At the HSE06 level, CaMgGe [P-62m] shows a calculated smallest direct gap of 0.316 eV and a median energy of the optical transitions of 2.628 eV.